PET-OMat-S (machine-learned potential) run on Sc₄PdCu₂Ga [R3̄m, no. 166], (101̄0) slab, slab thickness = 5.3 Å finished: γ_surf = 1.32 J/m2
HISS run on Co₄ZnGa₃ [R3̄m, no. 166], (112̄0) slab, slab thickness = 8.0 Å (remark: doubtful: it includes the strain energy of another functional's geometry) finished: γ_surf = 2.25 J/m2
r2SCAN+rVV10 run on MgNb2S4 [Pnnm], (001) surface, 6.7 Å film finished: γ_surf = 1.74 J/m2
HSE12s run on Ti3MoRh [Cmcm], (001) surface, 4.4 Å film (remark: doubtful: it includes the strain energy of another functional's geometry) finished: γ_surf = 2.27 J/m2
r2SCAN+SOC run on LuPtSn [P-62m], (10-10) surface, 12.8 Å film (remark: doubtful: it includes the strain energy of another functional's geometry) finished: γ_surf = 1.43 J/m2
GGA-PBEsol run on LaAg₃Zn₂ [P6₃/mmc, no. 194], (101̄0) slab, slab thickness = 11.8 Å finished: γ_surf = 1.11 J/m2
LDA run on Sc5Pt4Sn [P4/mmm], (110) surface, 9.2 Å film (remark: doubtful: it includes the strain energy of another functional's geometry) finished: γ_surf = 1.41 J/m2
SevenNet-l3i5 (machine-learned potential) run on Zr₂RhNi₆ [C2/m, no. 12], (001) slab, slab thickness = 6.0 Å finished: γ_surf = 1.61 J/m2
GGA-PBEsol run on FeSeO₄ [Pmn2₁, no. 31], (100) slab, slab thickness = 11.9 Å (remark: not the ground state) finished: γ_surf = 0.40 J/m2
EAM (force field) run on Ta₅Mo [P4/mmm, no. 123], (110) slab, slab thickness = 6.9 Å finished: γ_surf = 2.02 J/m2
r²SCAN run on IrF3 [R-3c], (11-20) surface, 9.9 Å film finished: γ_surf = 1.41 J/m2
r2SCAN+SOC run on Li₂MgIn [Fm3̄m, no. 225], (110) slab, slab thickness = 11.7 Å (remark: doubtful: it includes the strain energy of another functional's geometry) finished: γ_surf = 0.70 J/m2
r²SCAN run on NbAu₂ [I4/mmm, no. 139], (001) slab, slab thickness = 18.1 Å finished: γ_surf = 1.17 J/m2
r²SCAN run on CrRu₂ [C2/m, no. 12], (001) slab, slab thickness = 18.1 Å (remark: doubtful: it includes the strain energy of another functional's geometry) finished: γ_surf = 3.14 J/m2
PET-MAD-S 1.6 (machine-learned potential) run on Zn₃S₂Se [P3m1, no. 156], (112̄0) slab, slab thickness = 3.9 Å finished: γ_surf = 0.40 J/m2
GGA-PBEsol run on La₆In₂N [Fm3̄m, no. 225], (111) slab, slab thickness = 17.5 Å finished: γ_surf = 0.83 J/m2
PBEsol+D3(BJ)-ATM run on Cu₃Si [P6₃/mmc, no. 194], (0001) slab, slab thickness = 6.1 Å finished: γ_surf = 2.01 J/m2
HSE run on LiFePb₂O₆ [C2/c, no. 15], (001) slab, slab thickness = 8.5 Å (remark: not the ground state; doubtful: it includes the strain energy of another functional's geometry) finished: γ_surf = 1.12 J/m2
r2SCAN+D3(BJ) run on Be₄B [P4/nmm, no. 129], (100) slab, slab thickness = 10.0 Å finished: γ_surf = 2.50 J/m2
LDA run on Sc₂CoAs [Amm2, no. 38], (110) slab, slab thickness = 7.8 Å (remark: doubtful: it includes the strain energy of another functional's geometry) finished: γ_surf = 1.38 J/m2
PET-OMat-S (machine-learned potential) run on MgScHf [P4/nmm, no. 129], (100) slab, slab thickness = 9.5 Å finished: γ_surf = 1.23 J/m2
LDA run on RbMnVCl₆ [P312, no. 149], (112̄0) slab, slab thickness = 6.3 Å (remark: doubtful: it includes the strain energy of another functional's geometry) finished: γ_surf = 0.32 J/m2
GGA-PBEsol run on MgV₂Se₄ [C2/m, no. 12], (010) slab, slab thickness = 6.8 Å finished: γ_surf = 0.63 J/m2
LDA run on MgCd₃STe₃ [R3m, no. 160], (112̄0) slab, slab thickness = 6.7 Å (remark: doubtful: it includes the strain energy of another functional's geometry) finished: γ_surf = 0.43 J/m2